Simulation summary

Calculations on Hg1 Pb4 S3 Se2 in I4mm, no. 107 with HSEsol yield a calculated band-gap energy of 0.00 eV.

With LDA, we obtain for CsMgSb (cesium magnesium antimonide) in P4/nmm, no. 129 an average volume per atom of 33.4 Å^3/atom.

With PET-OMAD-S (machine-learned potential), we obtain for InMoO4F in C2/m a lowest optical phonon frequency at Γ (imaginary shown as negative) of 18.92 cm-1.

Calculations on Y2In2AlN5 in R-3m with r²SCAN yield a static relative permittivity of 36.7.

With revTPSS, we obtain for Nb1 Pt2 S2 Se4 in P3m1, no. 156 a calculated band-gap energy of 0.00 eV.

Calculations on YZrTe (yttrium zirconium telluride) in P4/nmm, no. 129 with MACE-MPA-0 (machine-learned potential) (remark: without LO-TO splitting) yield a highest-frequency Γ mode without LO–TO splitting of 187 cm-1.

Calculations on Al2 Ir2 Nb3 Ni1 Zn1 in Amm2, no. 38 with r²SCAN (remark: doubtful) yield an electron-phonon mass enhancement parameter λ of 0.747.

With r²SCAN, we obtain for Ta2Ru2CN3 in Pmm2 an average volume per atom of 10.3 Å^3/atom.

With N12, we obtain for RbNaZnO2 (rubidium sodium zinc oxide) in I4mm, no. 107 a lowest optical phonon frequency at Γ (imaginary shown as negative) of -114.1 cm-1.

Calculations on GaAl3P2Bi2 in R3m (+1.5% biaxial strain in the (0001) plane) with HSE03 yield an average volume per atom of 26.5 Å^3/atom.

With EAM (force field), we obtain for intermetallic Pt7Au in Fm-3m, no. 225 a longitudinal sound velocity vl (polycrystalline) of 3.984 km/s, a S-wave velocity of the polycrystalline material of 1.572 km/s and a θD from elastic constants of 213.7 K.

Calculations on Ag4 Se1 Te1 in P4mm, no. 99 with HSE06 yield a calculated band-gap energy of 1.74 eV.